Crystal	Case	Theory	Remark	Result
a-In-Zn-O (cation ratio In:Zn = 1:3)	Zn atom (neighbours O at 1.95, 1.99, 2.04 and 2.07 Å; nearest metal Zn at 2.81 Å; 2.44 Å from the defect) at interstitial H (charge +1; as a hydroxyl; nearest metals Zn at 2.4 Å, Zn at 2.4 Å, Zn at 2.5 Å, Zn at 2.5 Å and In at 3.0 Å)	HSE06 on r²SCAN geometries	such values missed their lab check; a learned potential made the glass; includes a lasting rearrangement of the glass	nuclear quadrupole coupling constant C_Q of ⁶⁷Zn -17.6 MHz; η (EFG) 0.86
a-Ga-Zn-O (cation ratio Ga:Zn = 1:5)	Zn atom (bonded to 4 O; 3.69 Å from the defect) at an O vacancy (charge +2; the missing O was bonded to 4 Zn; nearest metals Zn at 2.1 Å, Zn at 2.6 Å, Zn at 2.7 Å, Zn at 2.8 Å and Zn at 3.4 Å)	HSE06 on r²SCAN geometries	such values missed their lab check; a learned potential made the glass	nuclear quadrupole coupling constant C_Q of ⁶⁷Zn -19.6 MHz
a-In-Zn-O (cation ratio In:Zn = 1:2)	Zn atom (bonded to 5 O at 1.95 to 2.46 Å), defect-free quenched configuration #4	LAK on r²SCAN geometries	such values missed their lab check; a learned potential made the glass	nuclear quadrupole coupling constant C_Q of ⁶⁷Zn -17.4 MHz
amorphous Ga-Zn oxide (Ga:Zn = 1:2)	Zn atom (bonded to 4 O at 1.89 to 2.06 Å), defect-free, quenched sample 3	LAK on r²SCAN geometries	such values missed their lab check; a learned potential made the glass	nuclear quadrupole coupling constant C_Q of ⁶⁷Zn -22.8 MHz
amorphous 1:3:6 indium-gallium-zinc oxide	Zn atom (bonded to 4 O at 1.88 to 2.13 Å), defect-free quenched configuration #6	LAK on r²SCAN geometries	such values missed their lab check; a learned potential made the glass	nuclear quadrupole coupling constant C_Q of ⁶⁷Zn 31.9 MHz
a-In-Zn-O (cation ratio In:Zn = 1:5)	Zn atom (bonded to 4 O at 1.96 to 2.19 Å), defect-free quenched configuration #6	LAK on r²SCAN geometries	such values missed their lab check; a learned potential made the glass	nuclear quadrupole coupling constant C_Q of ⁶⁷Zn -14.9 MHz
a-Ga-Zn-O (cation ratio Ga:Zn = 1:1)	Zn atom (bonded to 4 O at 1.96 to 2.05 Å), defect-free quenched configuration #5	LAK on r²SCAN geometries	such values missed their lab check; a learned potential made the glass	nuclear quadrupole coupling constant C_Q of ⁶⁷Zn -13.2 MHz